First-principles data

Within ωB97M-V//ωB97X-D3(BJ), the protolytic ligand substitution of RuF5(g) with CH3CH(CH3)OH(g) that produces Ru(CH3CH(CH3)O)F4(g) and releases HF(g) is found to have a quantum tunnelling correction factor at 100 °C from the Eckart model for the highest transition state of 1, a quantum tunnelling correction factor at 200 °C from the Eckart model for the highest transition state of 1, a quantum tunnelling correction factor at 300 °C from the Eckart model for the highest transition state of 1 and a quantum tunnelling correction factor at 400 °C from the Eckart model for the highest transition state of 1.

the gas-phase protolysis Ni(CH2CHCH2)Cp + (CH3)2NNH2 → Ni(CH3N(CH3)NH)Cp + CH3CHCH2 was studied in ωB97M-V//ωB97X-D3(BJ), where its quantum tunnelling correction factor at 100 °C from the Eckart model for the highest transition state equals 5.5, its quantum tunnelling correction factor at 200 °C from the Eckart model for the highest transition state equals 2.6, its quantum tunnelling correction factor at 300 °C from the Eckart model for the highest transition state equals 1.9 and its quantum tunnelling correction factor at 400 °C from the Eckart model for the highest transition state equals 1.6.

Within ωB97M-V//ωB97X-D3(BJ), the protolytic elimination of CH4 from Ga(CH3)3 + CH3CH2OH to form Ga(CH3CH2O)(CH3)2 in the gas phase is found to have a quantum tunnelling correction factor at 100 °C from the Eckart model for the highest transition state of 3.6, a quantum tunnelling correction factor at 200 °C from the Eckart model for the highest transition state of 2.2, a quantum tunnelling correction factor at 300 °C from the Eckart model for the highest transition state of 1.7 and a quantum tunnelling correction factor at 400 °C from the Eckart model for the highest transition state of 1.5.

Within ωB97M-V//ωB97X-D3(BJ), the gas-phase abstraction Co(Me-amd)2 + H → Co(CH3NC(CH2)NCH3)(Me-amd) + H2 (Me-amd: N,N'-dimethylacetamidinate) is found to have a quantum tunnelling correction factor at 100 °C from the Eckart model for the highest transition state of 4.7, a quantum tunnelling correction factor at 200 °C from the Eckart model for the highest transition state of 2.5, a quantum tunnelling correction factor at 300 °C from the Eckart model for the highest transition state of 1.9 and a quantum tunnelling correction factor at 400 °C from the Eckart model for the highest transition state of 1.6.

the ligand-exchange pathway from NbH3F2 + SiH4 to NbH4F + SiH3F in the gas phase was studied in ωB97M-V//ωB97X-D3(BJ), where its quantum tunnelling correction factor at 100 °C from the Eckart model for the highest transition state equals 1, its quantum tunnelling correction factor at 200 °C from the Eckart model for the highest transition state equals 1, its quantum tunnelling correction factor at 300 °C from the Eckart model for the highest transition state equals 1 and its quantum tunnelling correction factor at 400 °C from the Eckart model for the highest transition state equals 1.

Within ωB97M-V//ωB97X-D3(BJ), the ligand-exchange pathway from Si(CH3)2(OCH3)2 + Al(CH3)3 to Si(CH3)3(OCH3) + Al(CH3O)(CH3)2 in the gas phase is found to have a quantum tunnelling correction factor at 100 °C from the Eckart model for the highest transition state of 1, a quantum tunnelling correction factor at 200 °C from the Eckart model for the highest transition state of 1, a quantum tunnelling correction factor at 300 °C from the Eckart model for the highest transition state of 1 and a quantum tunnelling correction factor at 400 °C from the Eckart model for the highest transition state of 1.

Within ωB97M-V//ωB97X-D3(BJ), the gas-phase ligand exchange Cu(hfac)(cod) + AlH3 → CuH(cod) + AlH2(hfac) (cod: 1,5-cyclooctadiene, hfac: hexafluoroacetylacetonate) is found to have a quantum tunnelling correction factor at 100 °C from the Eckart model for the highest transition state of 1, a quantum tunnelling correction factor at 200 °C from the Eckart model for the highest transition state of 1, a quantum tunnelling correction factor at 300 °C from the Eckart model for the highest transition state of 1 and a quantum tunnelling correction factor at 400 °C from the Eckart model for the highest transition state of 1.

Within ωB97M-V//ωB97X-D3(BJ), the gas-phase oxidative addition Rh(CH2CHCH2)(CO)2 + N2H4 → Rh(CH2CHCH2)(NH2)2(CO)2 (remark: spin-contaminated) is found to have a quantum tunnelling correction factor at 100 °C from the Eckart model for the highest transition state of 1.5, a quantum tunnelling correction factor at 200 °C from the Eckart model for the highest transition state of 1.3, a quantum tunnelling correction factor at 300 °C from the Eckart model for the highest transition state of 1.2 and a quantum tunnelling correction factor at 400 °C from the Eckart model for the highest transition state of 1.1.

Within ωB97M-V//ωB97X-D3(BJ), IrCl(CO)3 + SiH2Cl2 → Ir(SiHCl2)(CO)3 + HCl (silylation, gas phase) is found to have a quantum tunnelling correction factor at 100 °C from the Eckart model for the highest transition state of 1.3, a quantum tunnelling correction factor at 200 °C from the Eckart model for the highest transition state of 1.2, a quantum tunnelling correction factor at 300 °C from the Eckart model for the highest transition state of 1.1 and a quantum tunnelling correction factor at 400 °C from the Eckart model for the highest transition state of 1.1.

the gas-phase protonolysis Rh(hfac)(CO)2 + HCl → RhCl(CO)2 + Hhfac (Hhfac: hexafluoroacetylacetone (enol), hfac: hexafluoroacetylacetonate) was studied in ωB97M-V//ωB97X-D3(BJ), where its quantum tunnelling correction factor at 100 °C from the Eckart model for the highest transition state equals 1, its quantum tunnelling correction factor at 200 °C from the Eckart model for the highest transition state equals 1, its quantum tunnelling correction factor at 300 °C from the Eckart model for the highest transition state equals 1 and its quantum tunnelling correction factor at 400 °C from the Eckart model for the highest transition state equals 1.

Within ωB97M-V//ωB97X-D3(BJ), the reaction Si(CH3)2(N(CH3)2)(NH2)(g) + NH3(g) → Si(CH3)(N(CH3)2)(NH2)2(g) + CH4(g) is found to have a quantum tunnelling correction factor at 100 °C from the Eckart model for the highest transition state of 2.2, a quantum tunnelling correction factor at 200 °C from the Eckart model for the highest transition state of 1.6, a quantum tunnelling correction factor at 300 °C from the Eckart model for the highest transition state of 1.4 and a quantum tunnelling correction factor at 400 °C from the Eckart model for the highest transition state of 1.2.

the gas-phase oxidative addition IrCl3 + CH4 → IrH(CH3)Cl3 was studied in ωB97M-V//ωB97X-D3(BJ), where its Eckart transmission coefficient κ at 100 °C (highest TS, triplet pathway) equals 1.4, its Eckart transmission coefficient κ at 200 °C (highest TS, triplet pathway) equals 1.2, its Eckart transmission coefficient κ at 300 °C (highest TS, triplet pathway) equals 1.2 and its Eckart transmission coefficient κ at 400 °C (highest TS, triplet pathway) equals 1.1.

Within ωB97M-V//ωB97X-D3(BJ) (ωB97X-V for some structures), the protolytic elimination of HF from WH2(O)F2 + H2 to form WH3(O)F in the gas phase is found to have a quantum tunnelling correction factor at 100 °C from the Eckart model for the highest transition state of 1.5, a quantum tunnelling correction factor at 200 °C from the Eckart model for the highest transition state of 1.3, a quantum tunnelling correction factor at 300 °C from the Eckart model for the highest transition state of 1.2 and a quantum tunnelling correction factor at 400 °C from the Eckart model for the highest transition state of 1.1.

Within ωB97M-V//ωB97X-D3(BJ), the gas-phase ligand exchange SnCl2 + Si(CH3)3(N(CH3)2) → Sn(N(CH3)2)Cl + SiCl(CH3)3 is found to have a quantum tunnelling correction factor at 100 °C from the Eckart model for the highest transition state of 1, a quantum tunnelling correction factor at 200 °C from the Eckart model for the highest transition state of 1, a quantum tunnelling correction factor at 300 °C from the Eckart model for the highest transition state of 1 and a quantum tunnelling correction factor at 400 °C from the Eckart model for the highest transition state of 1.

the protolytic elimination of HF from SiF4 + (CH3)2NNH2 to form SiF3NHN(CH3)2 in the gas phase was studied in ωB97M-V//ωB97X-D3(BJ), where its quantum tunnelling correction factor at 100 °C from the Eckart model for the highest transition state equals 1.4, its quantum tunnelling correction factor at 200 °C from the Eckart model for the highest transition state equals 1.2, its quantum tunnelling correction factor at 300 °C from the Eckart model for the highest transition state equals 1.1 and its quantum tunnelling correction factor at 400 °C from the Eckart model for the highest transition state equals 1.1.

Within ωB97M-V//ωB97X-D3(BJ), the ligand-exchange pathway from B(CH3)3 + SiCl(CH3)3 to BCl(CH3)2 + Si(CH3)4 in the gas phase is found to have a quantum tunnelling correction factor at 100 °C from the Eckart model for the highest transition state of 1, a quantum tunnelling correction factor at 200 °C from the Eckart model for the highest transition state of 1, a quantum tunnelling correction factor at 300 °C from the Eckart model for the highest transition state of 1 and a quantum tunnelling correction factor at 400 °C from the Eckart model for the highest transition state of 1.

the ligand-exchange pathway from W(CH3)6 + GeH4 to WH(CH3)5 + GeH3CH3 in the gas phase was studied in ωB97M-V//ωB97X-D3(BJ), where its quantum tunnelling correction factor at 100 °C from the Eckart model for the highest transition state equals 1, its quantum tunnelling correction factor at 200 °C from the Eckart model for the highest transition state equals 1, its quantum tunnelling correction factor at 300 °C from the Eckart model for the highest transition state equals 1 and its quantum tunnelling correction factor at 400 °C from the Eckart model for the highest transition state equals 1.

Within ωB97M-V//ωB97X-D3(BJ), the gas-phase protolysis Rh(Me-amd)(CO)2 + N2H4 → Rh(NH2NH)(CO)2 + HMe-amd (HMe-amd: N,N'-dimethylacetamidine, Me-amd: N,N'-dimethylacetamidinate) is found to have a quantum tunnelling correction factor at 100 °C from the Eckart model for the highest transition state of 1, a quantum tunnelling correction factor at 200 °C from the Eckart model for the highest transition state of 1, a quantum tunnelling correction factor at 300 °C from the Eckart model for the highest transition state of 1 and a quantum tunnelling correction factor at 400 °C from the Eckart model for the highest transition state of 1.